Simulation summary

| compound | symmetry | case | theory | remark | isotropic HFCC of ²⁹Si [MHz] | ²⁹Si dipolar hyperfine coupling T (A∥ = a<sub>iso</sub> + 2T) [MHz] |
|---|---|---|---|---|---|---|
| diamond cubic Si | Fd-3m | hydrogen–platinum complex (H<sub>i</sub>–Pt<sub>Si</sub>), charge 0, spin 1/2, about Cs symmetry, nucleus: Si with 4 Si at 2.35 to 2.36 Å, 3.95 Å from the atom with the most spin, mean of 2 alike | DD-PBE0 on HSE06 geometries | the isotropic part lacks core polarization | -14.7 | -2.99 |